Simulation summary

We ran HSE06 on Ca2ZnTe3 (space group P6322) (remark: doubtful: the cell and its end members may not have kept one structure) and found that its enthalpy of mixing ΔH_mix from the P63/mmc end members CaTe and ZnTe is 77.82 meV per atom.